Calculated properties

We ran DFT-HSE06 on the neutral W vacancy (VW) (site 1 of 3) in TaW₅Mo₆ [Immm, no. 71] (cell size N_atoms = 24) and found that its electronic DOS in a window of about ±0.4 eV centered on the Fermi energy is 0.473 states/eV per atom.
When YAu₃ [Pmmn, no. 59] is calculated with DFT-HSE06, the electronic DOS in a window of about ±0.4 eV centered on the Fermi energy is 0.298 states/eV per atom.
When ZrNbTe₄ [P-3m1, no. 164] is calculated with DFT-r2SCAN, the electronic DOS in a window of about ±0.4 eV centered on the Fermi energy is 0.460 states/eV per atom.
We ran DFT-HSE06 on Sb on the Pt site (SbPt) (10-fold site) in Pt₂Ge [P31m, no. 157] (sublattice concentration 1/18) and found that its electronic DOS in a window of about ±0.4 eV centered on the Fermi energy is 0.242 states/eV per atom.